Sc₂YAlN₄ in P4mm was studied in DFT (LDA) (remark: doubtful: it includes the strain energy of another functional's geometry), where its formation energy equals -1.86 eV atom⁻¹.